First-principles data

crystal & symmetry & system & theory & result \\
\hline
YMg3Te4 & Cmmm & biaxially strained by +2% in the (001) plane & DFT-r2SCAN & volume 28.3 Å³ per atom \\
GaW4Te4Se4 & F-43m & - & DFT-PBEsol & density 9.138 g/cm³; mean distance to the nearest neighbour 2.510 Å; lattice constant a 10.59 Å; mean distance from the W site to its 3 nearest neighbours 2.493 Å \\
InAu6Sr2 & Fm-3m & pressure: 0.5 GPa & DFT-PBEsol & calculated band gap 0.00 eV \\
Nb2NiS4Se2 & C2/m & strained +3.6% in shear between [001] and [010] & PBEsol+DMFT & largest lasting moment of a d shell in the paramagnet 0.081 μB; largest instantaneous moment of a d shell 1.655 μB; mass enhancement of the quasiparticles 1.088 \\
Cu2Ni9Fe & P4/mmm & -1.2% [001] uniaxial strain & EAM (force field) & volume 11.1 Å³ per atom \\
Ga2Al2N3P & R3m & - & PET-MAD-S 1.6 (machine-learned potential) & bulk modulus 160 GPa \\
CoAgInBi & Pmn21 & - & DFT-PBEsol & density of states within about 0.2 eV of the Fermi level 0.568 states/eV per atom \\
Pt10NbTi & C2/m & - & DFT-r2SCAN & density 18.80 g/cm³; mean distance to the nearest neighbour 2.728 Å; lattice constant a 7.827 Å; lattice constant b 7.995 Å; lattice constant c 6.221 Å; β of the conventional cell 108.3 ° \\
PdCs2S2 & Cmc2_1 & - & DFT-HSE06 & lattice constant a 3.706 Å; lattice constant b 12.72 Å; lattice constant c 12.84 Å; density 4.787 g/cm³; mean distance to the nearest neighbour 2.827 Å; shortest distance from S to its first shell of neighbours 2.391 Å \\
Al2RuTi & F-43m & +2.25% (111) biaxial strain, out-of-plane dimension fixed & GW (G0W0@HSE06) & calculated band gap 0.41 eV \\
LaYTa2O8 & C2 & - & mBJ & hole mass (harmonic mean over directions) 2.352 m_e \\
AgTiF6 & Fm-3m & - & PET-MAD-S 1.6 (machine-learned potential) & energy of formation -2.72 eV per atom \\
Ru3Ge & Fm-3m & - & GAM & density of states within about 0.2 eV of the Fermi level 1.116 states/eV per atom; mean Fermi velocity 2.369 10⁵ m/s; spin polarisation near the Fermi level 28.48 %; largest spin moment on one atom 1.674 μB \\
GaMgF5 & P-1 & - & DFT-HSE06 & calculated band gap 6.83 eV \\
alpha-CF4 & - & pressure: 1 GPa & HSE06+D3 & longest distance from F to its first shell of neighbours 1.325 Å; change in volume -9.518 % \\
ordered CsPbI0.75Cl2.25 & Pm & - & DFT-HSE06 & mean electron mass 0.86 electron masses \\
Ta4Nb2C3 & P3m1 & - & DFT (LDA) & density of states within about 0.2 eV of the Fermi level 0.260 states/eV per atom \\
Ni2PtCo7 & P3m1 & - & MACE-MPA-0 (machine-learned potential) & shear modulus (Hill average) 93.45 GPa; Young's modulus (Hill average) 242.7 GPa; elastic constant C11 348.2 GPa; elastic constant C12 148.6 GPa; elastic constant C13 112.0 GPa; elastic constant C33 365.6 GPa \\
LiCdBN2 & I-4m2 & - & DFT (LDA) & hole mass (harmonic mean over directions) 0.882 m_e; shear modulus (Hill average) 17.49 GPa; Young's modulus (Hill average) 49.35 GPa; elastic constant C11 116.5 GPa; elastic constant C12 64.72 GPa \\
Ag2SrS2 & I4_1/amd & under uniaxial strain of +1.5% in the [100] direction, other dimensions fixed & DFT-HSE06 & mean electron mass 0.28 electron masses \\
TeAsBr & P3m1 & on the lattice of TeAsI & PBEsol+D3(BJ) & hole mass (harmonic mean over directions) 0.726 m_e \\
CsScSe2O8 & P-3m1 & - & DFT-HSE06 & calculated band gap 5.98 eV \\
Ge2N2O & Cmc2_1 & +1.5% [100] uniaxial strain & DFT-r2SCAN & energy relative to the unstrained cell 1.396 meV/atom; uniaxial stress, positive in tension 2.454 GPa \\
Pd2AsTe3 & P-3m1 & - & DFT-r2SCAN & calculated band gap 0.00 eV \\
BaCsP & F-43m & - & BLYP & lowest optical phonon at the zone centre (negative if imaginary) 69.45 cm⁻¹ \\
Na6Si2O7 & P2/c & biaxially strained by +2% in the (001) plane & DFT-PBEsol & energy relative to the unstrained cell 1.652 meV/atom; mean in-plane stress, positive in tension 1.007 GPa \\
NbSc4P5 & Immm & - & DFT-PBEsol & energy of formation -1.39 eV per atom \\
Zr2V2B3 & C2/m & -1% biaxial strain in the (010) plane & DFT-PBEsol & density of states within about 0.2 eV of the Fermi level 0.643 states/eV per atom; energy relative to the unstrained cell 2.481 meV/atom; mean in-plane stress, positive in tension -2.934 GPa \\
Ni3PdCo3Fe7 & P4mm & strained +5.4% in shear between [001] and [100] & DFT-PBEsol & mean distance to the nearest neighbour 2.416 Å; shortest distance from Pd to its first shell of neighbours 2.582 Å; longest distance from Pd to its first shell of neighbours 2.709 Å \\
SrRu2Se6 & P-31m & - & MACE-MPA-0 (machine-learned potential) & lowest optical phonon at the zone centre (negative if imaginary) -33.17 cm⁻¹ \\
In2SSe2 & Cc & - & DFT-PBEsol & volume 27.9 Å³ per atom \\
Sn5Zn3 & Pmmm & - & DFT (LDA) & energy of formation 0.19 eV per atom \\